Simulation summary

tetragonal H2Ti
functional: r²SCAN + Boltzmann transport with electron-phonon scattering
remark: this method missed its lab check on Hall coefficients for a constant mean free path
ordinary R_H (B ∥ a, B → 0, 295 K): -3.86 ×10⁻¹⁰ m³/C
low-field ordinary R_H (295 K, H ∥ c): -7.94 ×10⁻¹⁰ m³/C
ordinary Hall coefficient R_0 in the weak-field limit at 295 K, averaged over directions (negative for electron-like carriers): -5.22 ×10⁻¹⁰ m³/C
295 K Hall mobility calculated from directional means (phonon scattering only): 22 cm²/Vs

Li7Sn2 in Cmmm, r2SCAN cell and atomic positions, with b > a > c
functional: LAK + Boltzmann transport with a constant relaxation time
remark: the same calculation in r2SCAN missed its lab check on Hall coefficients for a constant mean free path; a component's sign depends on the scattering that is assumed; so anisotropic that a polycrystal's value can lie far from the mean
ordinary R_H (B ∥ a, B → 0, 295 K): -2.78 ×10⁻¹⁰ m³/C
295 K ordinary Hall coeff. (low field, B along b, − for electrons, + for holes): -0.239 ×10⁻¹⁰ m³/C
low-field ordinary R_H (295 K, H ∥ c): -12.2 ×10⁻¹⁰ m³/C
ordinary Hall coefficient R_0 in the weak-field limit at 295 K, averaged over directions (negative for electron-like carriers): -5.09 ×10⁻¹⁰ m³/C

Ir3Y5 in P6_3/mcm, DFT-r2SCAN optimised crystal structure
functional: PBEsol + Boltzmann transport with a constant mean free path
remark: the same calculation in r2SCAN missed its lab check; the structure isn't fully relaxed; the mean Hall coefficient's sign depends on the scattering that is assumed
ordinary R_H (B ∥ a, B → 0, 295 K): -6.14 ×10⁻¹⁰ m³/C
low-field ordinary R_H (295 K, H ∥ c): 1.14 ×10⁻¹⁰ m³/C
ordinary Hall coefficient R_0 in the weak-field limit at 295 K, averaged over directions (negative for electron-like carriers): -3.71 ×10⁻¹⁰ m³/C

Ag, DFT-r2SCAN optimised crystal structure
functional: r²SCAN+SOC + Boltzmann transport with a constant mean free path
remark: the same calculation in r2SCAN missed its lab check
low-field Hall coefficient R_0 at T = 295 K: -0.710 ×10⁻¹⁰ m³/C